According to r2SCAN+SOC, rhombohedral CaSc2TiO6 (R3, no. 146) has a spin splitting of the valence band of 0.00 meV and a spin-orbit-induced spin splitting in the conduction band of 12 meV. At the r²SCAN level, monoclinic LiMgCl3 (C2/m, no. 12) shows a convex hull distance ΔE_hull of 21 meV/atom, an atomisation energy per atom of 3.55 eV/atom and a volumetric mass density of 2.23 g cm⁻³.